Relaxed structures from a DFT study of interstitial O near the interface of amorphous Al2O3 on amorphous InGa3Zn2O8

They can include metastable forms and reference structures, such as a clean host or a free molecule. Learned potentials proposed many of the starting structures, and made any amorphous part.

A periodic cell (Al52Ga30In10O159Zn20, charge +1, net moment 1 μB), relaxed in r2SCAN:
271
Lattice="11 0 0 0 11 0 0 0 25.3497" pbc="T T T"
Ga 8.354 3.885 0.225
O 7.867 9.373 0.228
O 0.276 9.899 0.299
In 2.498 3.894 0.444
Zn 7.585 0.33 0.723
Zn 3.586 0.671 0.693
O 5.592 7.18 0.714
Ga 9.581 9.081 0.938
Ga 5.529 5.219 0.96
Ga 3.421 7.329 1.015
O 8.94 5.451 1.133
O 5.78 3.184 1.215
O 3.672 5.458 1.173
In 10.97 6.181 1.236
O 1.506 7.72 1.203
O 8.973 2.8 1.603
O 2.975 2.282 1.686
Zn 10.92 2.858 1.711
O 0.359 0.978 1.782
O 3.28 10.114 1.764
Zn 1.433 9.698 1.923
O 8.99 10.546 2.14
O 6.275 0.336 2.171
O 0.778 4.466 2.32
O 9.863 7.78 2.331
Ga 6.033 2.074 2.618
Zn 8.292 6.391 2.743
O 6.007 5.502 2.791
O 3.93 7.817 2.783
O 7.252 7.996 3.066
Ga 10.29 0.359 3.182
Zn 8.684 3.642 3.27
Ga 5.622 7.281 3.313
Ga 2.802 1.987 3.464
Ga 3.841 9.878 3.485
In 7.29 10.007 3.468
O 0.379 9.816 3.631
O 7.271 2.425 3.95
O 4.637 2.513 3.861
Zn 4.77 4.544 3.873
O 0.968 6.729 3.872
Ga 10.702 8.057 3.966
Ga 1.27 4.834 4.065
O 2.822 0.336 4.18
O 10.01 1.858 4.28
O 8.73 5.224 4.269
Zn 2.805 7.149 4.322
O 5.425 9.787 4.404
O 1.754 2.975 4.564
O 3.135 5.225 4.686
O 8.678 10.664 4.92
O 2.985 8.906 5.065
Ga 8.323 1.504 5.226
O 5.211 7.237 5.159
Zn 1.591 10.283 5.194
Ga 5.499 2.428 5.552
O 5.896 4.248 5.597
O 10.037 7.979 5.646
Zn 10.72 2.938 5.825
O 0.538 4.735 5.816
Ga 4.67 8.866 5.99
O 6.672 1.144 6.134
In 7.818 4.957 6.156
Zn 4.812 5.86 6.357
O 8.769 2.891 6.474
In 2.472 3.868 6.497
Zn 10.771 6.34 6.618
O 4.058 2.427 6.726
In 9.125 9.542 6.699
O 0.562 10.262 6.777
O 4.576 10.452 7.016
O 7.096 9.146 7.206
O 0.983 2.521 7.395
O 9.187 5.716 7.442
Ga 6.357 10.811 7.426
O 6.338 6.012 7.585
O 1.3 7.062 7.581
Zn 1.501 0.641 7.744
O 3.681 5.104 7.713
O 4.267 8.04 7.784
Ga 0.775 8.742 7.941
O 8.859 0.313 7.977
Ga 4.447 1.876 8.432
In 8.058 2.27 8.464
O 9.996 8.88 8.581
O 6.154 1.187 8.719
Zn 2.932 6.745 8.681
Ga 3.885 9.771 8.687
In 6.243 7.803 8.793
O 3.146 0.695 8.868
Ga 5.424 4.809 8.893
O 7.136 4.057 9.04
O 2.07 9.434 8.993
Ga 0.371 2.823 9.152
Zn 8.815 5.29 9.269
O 9.657 3.301 9.525
O 0.324 0.967 9.566
O 4.488 3.275 9.625
O 5.553 9.697 9.613
Ga 9.712 10.936 9.616
O 1.623 3.99 9.842
O 4.897 6.272 9.909
O 7.869 7.177 9.968
O 10.258 6.319 10.31
Ga 9.55 8.017 10.299
Zn 1.877 10.992 10.342
O 8.302 0.962 10.501
Zn 6.355 0.235 10.563
Ga 3.093 3.316 10.805
O 2.361 6.907 10.758
O 10.424 9.724 10.867
In 0.818 5.408 11.216
O 3.086 9.855 11.319
O 2.46 1.729 11.489
In 9.146 2.566 11.625
Zn 7.531 6.154 11.658
Ga 4.2 6.399 11.658
O 5.365 1.051 12.031
O 3.484 4.636 12.045
Ga 2.276 8.393 11.976
O 10.986 3.422 12.111
O 8.174 4.413 12.113
O 8.915 8.533 12.181
O 5.886 6.925 12.321
Zn 3.691 0.241 12.511
Ga 1.062 1.582 12.744
O 10.347 0.812 12.791
Ga 10.305 9.775 12.777
O 3.472 7.492 13.071
O 8.306 7.542 13.079
O 0.745 8.469 13.063
O 0.625 5.664 13.282
Ga 6.218 1.848 13.409
O 1.965 0.07 13.486
Ga 6.537 8.21 13.504
O 8.09 2.067 13.594
O 6.017 3.654 13.683
Al 7.836 4.097 13.825
Zn 4.144 4.157 13.762
O 6.506 10.001 13.773
Al 0.148 4.069 13.872
O 1.346 2.766 14.058
Al 0.716 7.112 14.253
O 9.712 10.062 14.521
O 9.518 4.039 14.596
Ga 9.406 0.939 14.668
O 7.474 5.609 14.783
Al 3.718 7.497 14.883
O 4.188 5.689 15.04
O 5.503 1.35 15.1
O 5.743 7.598 15.118
O 3.391 9.318 15.12
Al 2.026 10.472 15.126
O 2.068 6.799 15.297
O 10.347 7.282 15.311
Al 6.443 10.819 15.309
O 3.297 3.42 15.512
Al 5.863 5.781 15.645
Al 8.79 6.493 15.685
Al 1.508 2.501 15.824
O 8.012 0.387 15.929
O 10.537 1.913 15.893
O 0.816 4.289 15.855
Al 2.526 5.124 15.859
Al 9.979 8.976 15.948
O 0.724 9.634 16.046
O 2.314 0.936 16.06
O 8.295 8.199 16.11
Al 4.804 2.69 16.164
Al 9.848 3.589 16.389
O 5.843 4.114 16.486
O 5.758 9.792 16.541
Al 6.631 8.21 16.744
Al 4.089 9.361 16.759
O 9.028 5.204 16.927
O 8.151 2.883 16.965
O 4.055 7.64 17.01
O 6.7 6.369 17.198
Al 7.362 4.432 17.367
Al 8.016 1.224 17.492
O 2.623 5.288 17.61
O 4.375 1.943 17.666
O 2.96 10.197 17.701
O 1.613 2.572 17.769
Al 1.201 9.626 17.778
Al 2.751 1.027 17.925
O 10.258 9.122 18.119
O 10.399 3.486 18.203
Al 2.906 6.961 18.151
O 1.463 7.961 18.262
O 6.597 0.628 18.35
Al 1.262 4.332 18.366
O 9.425 0.823 18.49
Al 10.992 1.81 18.537
O 6.92 8.543 18.475
O 0.968 0.22 18.586
O 0.2 5.738 18.627
Al 7.32 6.838 18.939
Al 9.534 5.065 18.971
Al 10.816 7.45 18.964
O 7.588 4.784 19.093
O 9.067 6.873 19.109
Al 5.2 1.572 19.223
Al 6.454 10.076 19.377
Al 9.528 10.252 19.352
O 3.462 0.958 19.687
O 4.812 9.35 19.684
O 3.538 6.79 19.774
O 6.036 2.914 20.144
O 1.966 4.235 20.08
O 6.039 6.445 20.11
O 8.028 10.076 20.242
O 0.543 1.906 20.252
Al 1.066 0.158 20.481
Al 6.223 4.701 20.536
O 5.772 0.463 20.636
Al 4.962 7.813 20.643
O 2.191 9.751 20.609
O 9.855 4.694 20.692
O 0.251 7.503 20.698
Al 3.869 10.497 20.692
Al 3.017 5.488 20.822
O 10.518 10.324 20.78
Al 1.387 3.022 21.261
O 4.443 4.606 21.406
Al 6.639 1.812 21.495
Al 0.107 5.811 21.558
Al 1.806 8.169 21.552
O 6.323 8.58 21.637
O 1.866 6.263 21.911
O 3.666 8.18 21.901
Al 7.691 9.583 21.914
O 8.322 2.34 21.97
O 7.259 4.876 22.041
Al 8.932 4.189 22.149
O 1.084 0.416 22.279
O 2.764 2.444 22.271
O 0.505 3.991 22.405
O 3.991 10.922 22.504
Al 10.704 10.19 22.606
Al 4.202 3.395 22.681
O 9.178 9.059 22.73
O 9.852 6.03 22.791
O 7.179 0.108 22.858
O 5.692 2.456 22.857
Al 2.557 0.819 23.062
O 0.899 8.841 23.051
O 5.079 6.399 23.426
Al 8.527 1.377 23.474
Al 6.654 5.767 23.456
Al 4.282 7.921 23.505
Al 5.452 10.817 23.546
Al 9.318 7.476 23.565
O 10.02 0.48 23.891
O 9.315 3.734 23.936
Al 0.08 3.963 24.081
O 7.646 7.118 24.051
O 5.464 9.147 24.147
O 4.095 3.503 24.441
O 2.144 0.546 24.715
O 2.955 8.023 24.654
Al 5.745 2.599 24.781
O 6.683 4.577 24.83
Al 1.126 8.4 24.799
O 5.152 0.874 24.916
O 7.57 1.92 24.875
O 0.965 5.17 24.995
O 10.339 7.707 24.999
O 0.554 2.597 25.102
Al 6.651 8.201 25.085
Al 0.44 0.752 25.257

A periodic cell (Al52Ga30In10O159Zn20, charge -1, net moment 1 μB), relaxed in r2SCAN:
271
Lattice="11 0 0 0 11 0 0 0 25.3497" pbc="T T T"
Ga 8.352 3.916 0.231
O 7.863 9.369 0.221
O 0.273 9.908 0.297
In 2.49 3.899 0.444
Zn 7.577 0.323 0.717
Zn 3.589 0.676 0.683
O 5.607 7.195 0.746
Ga 5.526 5.232 0.949
Ga 9.574 9.084 0.94
Ga 3.418 7.341 0.999
O 3.669 5.472 1.147
O 8.934 5.479 1.139
O 5.778 3.179 1.212
In 10.965 6.196 1.238
O 1.5 7.733 1.189
O 8.958 2.826 1.607
O 2.978 2.284 1.681
Zn 10.903 2.863 1.717
O 0.343 0.983 1.776
O 3.263 10.143 1.776
Zn 1.422 9.701 1.927
O 8.978 10.547 2.135
O 6.266 0.322 2.162
O 0.78 4.472 2.297
O 9.859 7.792 2.343
Ga 6.027 2.062 2.612
O 5.999 5.501 2.781
Zn 8.286 6.387 2.773
O 3.914 7.837 2.763
O 7.248 7.998 3.097
Ga 10.277 0.358 3.182
Zn 8.67 3.63 3.299
Ga 5.606 7.286 3.288
Ga 2.804 1.973 3.459
Ga 3.818 9.881 3.498
In 7.276 10.011 3.49
O 0.372 9.823 3.637
O 0.973 6.745 3.847
O 7.268 2.384 3.947
O 4.641 2.484 3.864
Zn 4.796 4.525 3.884
Ga 1.284 4.837 4.039
Ga 10.702 8.062 3.983
O 2.79 0.33 4.198
O 10.005 1.872 4.254
O 8.699 5.214 4.29
Zn 2.824 7.139 4.32
O 5.404 9.799 4.412
O 1.751 2.97 4.532
O 3.132 5.207 4.623
O 8.705 10.659 4.909
O 5.138 7.239 5.121
O 2.955 8.906 5.067
Ga 8.334 1.492 5.236
Zn 1.563 10.275 5.23
Ga 5.516 2.394 5.562
O 5.906 4.218 5.583
O 10.049 7.995 5.674
Zn 10.721 2.964 5.805
O 0.555 4.751 5.774
Ga 4.633 8.855 6.004
O 6.689 1.106 6.148
In 7.809 4.951 6.219
Zn 4.828 5.854 6.349
O 8.791 2.862 6.47
In 2.495 3.851 6.461
Zn 10.783 6.324 6.622
O 4.081 2.398 6.735
In 9.168 9.571 6.731
O 0.53 10.233 6.82
O 4.595 10.43 7.036
O 7.151 9.115 7.216
O 1.011 2.544 7.324
O 9.224 5.688 7.442
Ga 6.375 10.762 7.456
O 6.331 6.001 7.571
O 1.27 7.063 7.624
O 3.661 5.091 7.681
Zn 1.516 0.646 7.779
O 4.253 8.036 7.792
O 8.896 0.278 8.005
Ga 0.769 8.733 8.018
Ga 4.474 1.842 8.447
In 8.088 2.201 8.47
O 6.176 1.137 8.743
Zn 2.939 6.715 8.673
Ga 3.9 9.777 8.742
In 6.232 7.748 8.781
O 10.015 8.97 8.804
O 3.172 0.672 8.902
O 7.122 3.967 8.939
Ga 5.443 4.777 8.856
O 2.086 9.441 8.994
Ga 0.372 2.889 9.075
Zn 8.788 5.2 9.235
O 0.345 1.061 9.399
O 9.65 3.298 9.514
O 4.495 3.259 9.617
O 5.612 9.656 9.592
Ga 9.828 10.915 9.672
O 1.648 4.013 9.782
O 4.894 6.224 9.895
O 7.815 6.97 9.933
O 10.272 6.25 10.26
Ga 9.429 7.863 10.272
Zn 1.764 10.917 10.407
O 8.37 0.911 10.521
Zn 6.441 0.161 10.579
O 2.387 6.917 10.732
Ga 3.082 3.31 10.775
O 10.989 10.176 11.001
In 0.857 5.422 11.192
O 3.177 9.82 11.275
O 2.452 1.729 11.488
In 9.187 2.564 11.632
Ga 4.232 6.401 11.647
Zn 7.555 6.116 11.729
O 8.953 8.739 11.815
O 5.394 0.971 12.016
O 0.005 3.529 12.044
O 3.476 4.639 12.018
Ga 2.307 8.399 11.951
O 8.092 4.328 12.112
O 5.928 7.013 12.259
Zn 3.682 0.231 12.457
Ga 10.31 9.701 12.651
Ga 1.076 1.572 12.758
O 10.298 1.045 12.866
O 0.785 8.447 13.04
O 3.481 7.467 13.062
O 0.696 5.676 13.273
Ga 6.171 1.795 13.412
O 1.969 0.063 13.478
O 8.249 7.098 13.521
Ga 6.642 8.17 13.533
O 8.02 2.073 13.652
O 5.918 3.587 13.674
Al 7.77 3.994 13.829
Al 0.144 4.092 13.799
Zn 4.068 4.131 13.753
O 6.591 9.958 13.809
O 1.353 2.807 14.033
Al 0.764 7.119 14.232
O 9.726 10.071 14.38
O 9.517 4.088 14.53
Ga 9.426 0.968 14.63
O 7.349 5.429 14.865
Al 3.728 7.501 14.87
O 4.149 5.674 15.033
O 5.509 1.311 15.131
O 5.73 7.572 15.115
O 3.376 9.317 15.122
Al 2.01 10.475 15.128
O 10.376 7.312 15.245
O 2.076 6.826 15.321
Al 6.489 10.799 15.329
Al 8.774 6.51 15.401
O 3.275 3.415 15.527
Al 5.782 5.769 15.708
Al 1.481 2.522 15.811
Al 9.954 8.983 15.798
O 8.072 0.359 15.938
O 10.541 1.958 15.88
O 0.801 4.312 15.861
Al 2.505 5.136 15.863
O 2.279 0.951 16.048
O 0.663 9.674 16.04
O 8.297 8.204 16.057
Al 4.791 2.681 16.164
Al 9.866 3.664 16.345
O 5.758 9.779 16.541
O 5.79 4.108 16.554
Al 6.646 8.199 16.731
O 9.029 5.276 16.823
Al 4.082 9.362 16.764
O 8.157 2.917 16.903
O 4.059 7.641 17.015
O 6.657 6.381 17.216
Al 7.39 4.488 17.295
Al 8.034 1.263 17.469
O 2.621 5.3 17.613
O 4.352 1.921 17.659
O 2.924 10.202 17.672
O 1.6 2.596 17.769
Al 1.147 9.637 17.78
Al 2.723 1.029 17.917
O 10.383 3.526 18.185
Al 2.898 6.976 18.15
O 1.46 7.974 18.245
O 10.287 9.152 18.217
O 6.608 0.654 18.328
Al 1.253 4.358 18.366
O 9.424 0.868 18.498
Al 10.985 1.849 18.527
O 6.941 8.559 18.462
O 0.964 0.252 18.583
O 0.201 5.764 18.635
Al 7.327 6.849 18.923
O 7.607 4.792 19.049
Al 9.536 5.093 18.961
Al 10.81 7.48 18.979
O 9.065 6.885 19.122
Al 5.195 1.58 19.208
Al 6.458 10.089 19.358
Al 9.527 10.298 19.371
O 3.449 0.964 19.687
O 4.808 9.371 19.653
O 3.537 6.808 19.773
O 6.035 2.931 20.13
O 1.968 4.256 20.083
O 6.046 6.455 20.094
O 0.54 1.938 20.247
O 8.023 10.111 20.238
Al 1.065 0.189 20.478
Al 6.235 4.715 20.507
O 5.774 0.485 20.621
Al 4.985 7.844 20.633
O 2.174 9.767 20.604
O 9.86 4.712 20.687
O 0.253 7.531 20.706
Al 3.857 10.495 20.676
Al 3.019 5.511 20.828
O 10.504 10.39 20.803
Al 1.386 3.046 21.259
O 4.449 4.624 21.401
Al 6.636 1.833 21.481
Al 0.112 5.851 21.538
Al 1.8 8.173 21.541
O 6.32 8.582 21.638
O 1.872 6.264 21.933
O 3.667 8.203 21.886
Al 7.679 9.576 21.895
O 8.32 2.351 21.975
O 7.262 4.888 22.029
Al 8.947 4.216 22.149
O 1.091 0.444 22.28
O 2.768 2.468 22.269
O 0.485 3.986 22.409
O 3.992 10.935 22.492
Al 10.705 10.209 22.603
Al 4.206 3.419 22.677
O 9.174 9.071 22.724
O 9.854 6.047 22.781
O 7.175 0.106 22.856
O 5.695 2.476 22.851
Al 2.566 0.84 23.056
O 0.899 8.863 23.05
Al 6.641 5.775 23.443
Al 8.511 1.364 23.465
O 5.066 6.395 23.462
Al 4.283 7.921 23.485
Al 5.451 10.807 23.534
Al 9.311 7.489 23.555
O 10.017 0.49 23.891
O 9.308 3.77 23.947
O 7.642 7.117 24.049
Al 0.075 3.977 24.082
O 5.446 9.151 24.164
O 4.092 3.502 24.441
O 2.953 8.037 24.642
O 2.143 0.562 24.709
Al 5.747 2.601 24.775
O 6.68 4.582 24.828
Al 1.122 8.413 24.79
O 5.149 0.876 24.9
O 7.569 1.915 24.871
O 0.96 5.183 24.995
O 10.331 7.719 24.995
O 0.547 2.609 25.104
Al 6.643 8.2 25.079
Al 0.437 0.762 25.254

A periodic cell (Al52Ga30In10O159Zn20), relaxed in r2SCAN:
271
Lattice="11 0 0 0 11 0 0 0 25.3497" pbc="T T T"
Ga 8.351 3.903 0.22
O 7.862 9.374 0.213
O 0.272 9.903 0.283
In 2.495 3.899 0.438
Zn 7.572 0.326 0.706
Zn 3.587 0.675 0.673
O 5.603 7.195 0.729
Ga 5.528 5.23 0.943
Ga 9.577 9.085 0.924
Ga 3.422 7.341 0.992
O 3.672 5.47 1.146
O 8.942 5.465 1.13
O 5.777 3.183 1.2
In 10.973 6.189 1.228
O 1.503 7.728 1.182
O 8.961 2.816 1.6
O 2.975 2.282 1.671
Zn 10.907 2.858 1.701
O 3.274 10.118 1.74
O 0.349 0.979 1.768
Zn 1.427 9.704 1.907
O 8.983 10.55 2.127
O 6.269 0.336 2.159
O 0.783 4.461 2.295
O 9.862 7.79 2.32
Ga 6.03 2.076 2.603
Zn 8.293 6.398 2.742
O 6.009 5.501 2.774
O 3.922 7.827 2.761
O 7.255 7.999 3.079
Ga 10.282 0.362 3.172
Zn 8.671 3.655 3.271
Ga 5.616 7.284 3.285
Ga 2.809 1.987 3.451
Ga 3.835 9.87 3.46
In 7.285 10.012 3.463
O 0.377 9.821 3.617
O 4.64 2.517 3.849
O 0.969 6.729 3.837
O 7.27 2.419 3.936
Zn 4.785 4.555 3.878
Ga 1.275 4.826 4.04
Ga 10.708 8.058 3.956
O 2.825 0.331 4.157
O 10.009 1.864 4.268
O 8.722 5.233 4.27
Zn 2.813 7.136 4.309
O 5.417 9.787 4.387
O 1.749 2.959 4.548
O 3.121 5.209 4.635
O 8.686 10.666 4.906
O 2.968 8.902 5.044
O 5.172 7.227 5.124
Ga 8.328 1.507 5.215
Zn 1.59 10.29 5.177
Ga 5.511 2.433 5.536
O 5.914 4.249 5.59
O 10.05 7.985 5.639
Zn 10.71 2.959 5.822
O 0.549 4.738 5.787
Ga 4.652 8.855 5.964
O 6.671 1.132 6.108
In 7.828 4.99 6.179
Zn 4.84 5.862 6.372
O 8.765 2.884 6.467
In 2.478 3.872 6.468
Zn 10.786 6.338 6.616
O 4.065 2.423 6.706
In 9.138 9.55 6.691
O 0.571 10.266 6.768
O 4.571 10.445 6.992
O 7.11 9.154 7.195
O 0.987 2.525 7.385
O 9.234 5.679 7.446
Ga 6.348 10.809 7.399
O 6.356 6.005 7.603
O 1.315 7.069 7.574
Zn 1.509 0.647 7.73
O 3.666 5.093 7.696
O 4.267 8.041 7.766
Ga 0.786 8.744 7.932
O 8.881 0.321 7.97
Ga 4.453 1.887 8.415
In 8.066 2.272 8.459
O 10.007 8.885 8.575
O 6.157 1.183 8.696
Zn 2.945 6.722 8.661
Ga 3.889 9.767 8.665
In 6.248 7.799 8.766
O 3.155 0.701 8.853
Ga 5.467 4.812 8.894
O 2.075 9.443 8.986
Ga 0.384 2.823 9.141
O 7.155 4.031 9.107
Zn 8.81 5.288 9.255
O 9.673 3.287 9.528
O 0.338 0.966 9.562
O 4.498 3.28 9.614
O 5.552 9.695 9.596
Ga 9.723 10.939 9.609
O 1.626 3.993 9.843
O 4.888 6.271 9.9
O 7.864 7.203 9.968
O 10.245 6.319 10.321
Ga 9.55 8.021 10.291
Zn 1.895 10.999 10.33
Zn 6.358 0.235 10.541
O 8.306 0.956 10.497
Ga 3.104 3.323 10.793
O 2.358 6.909 10.758
O 10.422 9.724 10.866
In 0.814 5.41 11.21
O 3.09 9.858 11.317
O 2.47 1.736 11.483
In 9.145 2.577 11.608
Zn 7.541 6.159 11.643
Ga 4.203 6.403 11.649
O 5.375 1.049 12.02
O 3.492 4.638 12.04
Ga 2.279 8.395 11.97
O 10.987 3.423 12.112
O 8.181 4.422 12.114
O 8.922 8.533 12.186
O 5.891 6.92 12.317
Zn 3.698 0.246 12.504
Ga 1.067 1.586 12.735
O 10.354 0.81 12.789
Ga 10.307 9.777 12.777
O 3.482 7.501 13.065
O 8.31 7.541 13.081
O 0.75 8.475 13.062
O 0.624 5.669 13.278
Ga 6.225 1.848 13.398
O 1.976 0.077 13.482
Ga 6.54 8.207 13.497
O 8.095 2.068 13.585
O 6.021 3.653 13.677
Al 7.839 4.102 13.819
Zn 4.15 4.161 13.755
O 6.509 9.999 13.766
Al 0.152 4.073 13.871
O 1.353 2.769 14.048
Al 0.716 7.117 14.249
O 9.711 10.064 14.522
O 9.52 4.042 14.592
Ga 9.409 0.941 14.661
O 7.474 5.613 14.777
Al 3.724 7.506 14.878
O 4.191 5.695 15.032
O 5.504 1.351 15.089
O 5.746 7.602 15.113
O 3.401 9.324 15.12
Al 2.038 10.48 15.123
O 2.073 6.807 15.287
O 10.35 7.288 15.31
Al 6.444 10.818 15.301
O 3.303 3.427 15.504
Al 5.864 5.787 15.64
Al 8.79 6.5 15.679
Al 1.513 2.512 15.815
O 0.822 4.298 15.834
O 8.01 0.394 15.921
O 10.539 1.921 15.883
Al 2.53 5.132 15.851
Al 9.983 8.982 15.955
O 0.729 9.642 16.034
O 2.318 0.949 16.05
O 8.295 8.203 16.105
Al 4.806 2.692 16.156
Al 9.841 3.591 16.383
O 5.843 4.118 16.478
O 5.762 9.793 16.534
Al 6.634 8.213 16.744
Al 4.094 9.363 16.767
O 9.024 5.206 16.916
O 8.145 2.886 16.958
O 4.056 7.641 17.005
O 6.7 6.371 17.191
Al 7.361 4.437 17.363
Al 8.008 1.226 17.487
O 2.627 5.293 17.601
O 4.378 1.947 17.658
O 2.953 10.208 17.682
O 1.615 2.585 17.758
Al 1.203 9.634 17.767
Al 2.751 1.035 17.916
Al 2.905 6.966 18.148
O 10.257 9.133 18.096
O 10.397 3.492 18.19
O 1.463 7.969 18.244
O 6.594 0.625 18.345
Al 1.264 4.344 18.362
O 9.428 0.833 18.471
Al 10.992 1.819 18.524
O 6.919 8.543 18.474
O 0.967 0.231 18.57
O 0.198 5.746 18.595
Al 7.321 6.841 18.939
Al 9.538 5.077 18.957
Al 10.821 7.454 18.96
O 7.591 4.788 19.086
O 9.068 6.88 19.093
Al 5.201 1.569 19.217
Al 9.531 10.265 19.336
Al 6.448 10.068 19.393
O 4.789 9.361 19.64
O 3.458 0.962 19.677
O 3.53 6.796 19.77
O 6.038 2.916 20.133
O 1.963 4.249 20.076
O 6.031 6.444 20.095
O 0.546 1.917 20.236
O 8.039 10.104 20.224
Al 1.067 0.168 20.468
Al 6.218 4.704 20.53
O 5.77 0.467 20.63
Al 4.977 7.839 20.628
O 2.179 9.755 20.59
O 9.864 4.709 20.676
O 0.257 7.512 20.683
Al 3.858 10.488 20.674
Al 3.016 5.502 20.829
O 10.52 10.339 20.763
Al 1.381 3.033 21.252
O 4.443 4.607 21.395
Al 6.642 1.816 21.487
Al 0.115 5.839 21.541
Al 1.803 8.163 21.533
O 6.327 8.601 21.592
O 1.871 6.258 21.931
O 3.667 8.199 21.88
Al 7.688 9.582 21.888
O 8.325 2.35 21.964
O 7.261 4.885 22.031
Al 8.946 4.214 22.143
O 1.082 0.426 22.265
O 2.76 2.455 22.26
O 0.484 3.982 22.398
O 3.986 10.93 22.486
Al 10.703 10.193 22.586
Al 4.2 3.402 22.673
O 9.176 9.065 22.712
O 7.178 0.113 22.843
O 5.693 2.467 22.846
O 9.848 6.039 22.771
Al 2.555 0.827 23.047
O 0.898 8.849 23.035
Al 6.643 5.774 23.443
O 5.068 6.393 23.436
Al 8.522 1.374 23.461
Al 9.312 7.483 23.548
Al 4.281 7.916 23.48
Al 5.45 10.809 23.524
O 10.018 0.483 23.876
O 9.31 3.757 23.936
O 7.642 7.12 24.039
Al 0.076 3.967 24.075
O 5.453 9.147 24.14
O 4.09 3.496 24.433
O 2.953 8.032 24.633
O 2.139 0.554 24.7
Al 5.745 2.598 24.768
O 6.683 4.584 24.822
Al 1.123 8.405 24.78
O 5.154 0.871 24.896
O 7.57 1.919 24.863
O 0.962 5.174 24.985
O 10.334 7.712 24.983
O 0.545 2.6 25.093
Al 6.643 8.203 25.07
Al 0.434 0.756 25.242
